DFT results

| Formula | Symmetry | Case | Method | Remark | Result |
|---|---|---|---|---|---|
| Ti8C3N2 | C2/m | neutral C-on-N antisite (CN), pure-element reservoirs, 26-atom supercell | r²SCAN | - | formation energy 1.92 eV |
| Al12Cu3Ag | Fmmm | Li dopant on a Cu site (LiCu) (next to 4 Ag and 8 Al), 1/6 substitution | PBEsol | doubtful: it relaxed to a cell whose proportions differ from the given one's by over 8% | energy of substitution -0.13 eV |
| 6R-TaS2 | R3m | I substituting for S (site 1 of 4), 25% I | vdW-DF-C09 | - | density of states within about 0.4 eV of the Fermi energy 0.558 states/eV per atom |
| HfCu2P2 | P-3m1 | Sc dopant on a Hf site (ScHf), 1/6 substitution | HSEsol | - | density of states within about 0.4 eV of the Fermi energy 0.092 states/eV per atom |
| Mg3Pt12Au | P4/mmm | - | PBEsol | - | density of states within about 0.4 eV of the Fermi energy 0.798 states/eV per atom |
| AgBa2 | I4/mmm | - | HSE06 | doubtful: it includes the strain energy of another functional's geometry | heat of formation -0.16 eV/atom |
| V4CrIr5 | P4/mmm | - | PBEsol | - | V/N 13.3 A^3/atom |
| LiB6C | Amm2 | neutral B vacancy (VB) (site 2 of 5), 64-site supercell | r²SCAN | - | theoretical HOMO-LUMO energy gap ΔEHL 0.131 eV |
| Cr5BSi3 | P6_3/mcm | Ti dopant on a Cr site (TiCr) (8-fold site), 1/20 substitution | r²SCAN | - | density of states within about 0.4 eV of the Fermi energy 0.627 states/eV per atom; spin polarization near the Fermi level 11.82 %; maximum local spin moment 1.288 μB |
| Co2AlSi2 | P-3m1 | Sn substituting for Al, 1 in 9 | MACE-MPA-0 (machine-learned potential) | - | energy of substitution 2.08 eV |
| Pb4SnS5 | C2/m | neutral S interstitial, 30-atom cell, from the pure elements | rVV10 | - | formation energy 1.27 eV |
| Co2CrGe Heusler alloy | - | (110) facet, 8.0 Å thick film | HSE06 | - | theoretical band gap 0.00 eV |